At the PET-OMAD-S (machine-learned potential) level, IrCu2Al4 (Cmmm) shows a bulk modulus of 134 GPa. At the MACE-MPA-0 (machine-learned potential) level, NbIr5 (P2/m) shows a bulk modulus of 360 GPa. At the MACE-MPA-0 (machine-learned potential) level, TaPt (P4/mmm) shows a bulk modulus of 267 GPa. At the DFT-PBEsol level, RuCo2Cu2Al5 (Amm2) shows a bulk modulus of 171 GPa.